crystal	symmetry	theory	remark	hole effective mass mh* harmonically averaged over directions [m_0]
CdCuCsS2	Cmme	LDA	doubtful	1.294